compound & case & functional & remark & result \\
\hline
the reaction NH2NH* → NH2* + NH* on Mo(321) & - & harmonic transition-state theory on rev-vdW-DF2 & this method missed its lab check on barriers & log10 of the forward rate constant in s⁻¹ (200 °C) 9.4; log10 of the forward rate constant in s⁻¹ (300 °C) 10.1; log10 of the forward rate constant in s⁻¹ (400 °C) 10.7; log10 of the backward rate constant in s⁻¹ (300 °C, per site at unit coverages) -15.2 \\
cyclo[C(C(C)(CH$_{3}$))CCC(CH)CHCH]* → cyclo[C(C(C)(CH$_{3}$))CCC(C)CHCH]* + H* on Ru(0001) & - & harmonic transition-state theory on RPBE//rev-vdW-DF2 & - & log10 of the forward rate constant in s⁻¹ (200 °C) 8.7; log10 of the forward rate constant in s⁻¹ (300 °C) 9.6; log10 of the forward rate constant in s⁻¹ (400 °C) 10.2; log10 of the backward rate constant in s⁻¹ (300 °C, per site at unit coverages) 8.1 \\
reaction Rh(CH2CHCHCH2)(Cp)* → Rh(Cp)* + CH2CHCHCH2* on Rh(211) & - & harmonic transition-state theory on optB88-vdW//rev-vdW-DF2 & the same calculation in rev-vdW-DF2 missed its lab check on barriers; DFT didn't follow the whole path & log10 of the forward rate constant in s⁻¹ (200 °C) 12.3; log10 of the forward rate constant in s⁻¹ (300 °C) 12.4; log10 of the forward rate constant in s⁻¹ (400 °C) 12.5; log10 of the backward rate constant in s⁻¹ (300 °C, per site at unit coverages) 1.0; log10 of the reaction probability per collision from the gas (300 °C) 0.0 \\
elementary step H$_{2}$* → 2H* on Ir(111) in the presence of 2.9 CH$_{2}$CHCH$_{2}$* per nm² & lateral cell area: 1.03 nm² & harmonic transition-state theory on rev-vdW-DF2 & this method missed its lab check on clean surfaces' barriers; the saddle is mainly another motion than the bond's breaking & log10 of the forward rate constant in s⁻¹ (200 °C) 11.4; log10 of the forward rate constant in s⁻¹ (300 °C) 11.7; log10 of the forward rate constant in s⁻¹ (400 °C) 11.8; log10 of the backward rate constant in s⁻¹ (300 °C, per site at unit coverages) 5.1; log10 of the reaction probability per collision from the gas (300 °C, if the layer doesn't block it) -1.2 \\